Simulation summary

formula  symmetry  system  theory  remark  result
tetragonal Co<sub>2</sub>PtPd  P4/mmm, #123  (110)-oriented surface, 9.3 Å film  HSE06  doubtful: the cells may be in different spin or electronic states, so their differences needn't come from the stated change  net spin moment 1.3 μB/atom
rhombohedral Mg<sub>2</sub>ScSbO<sub>6</sub>  R3, #146  neutral native scandium interstitial, 40-atom cell, from the pure elements  SevenNet-l3i5 (machine-learned potential)  -  formation enthalpy 0.2 eV